Computed values

1. orthorhombic BiO<sub>3</sub>Sc [Pnma], (100) surface plane, 8.8 Å film: N12-SX electron affinity 2.71 eV